Simulation summary

At the r2SCAN+rVV10 level, GeCl4 adsorbed on bare Si(100), with buckled dimers (p(2×2)) (1.18 nm² cell) (remark: a lower, reacted state exists) shows a shortest distance from the molecule's Cl to the surface's Si of 3.10 Å.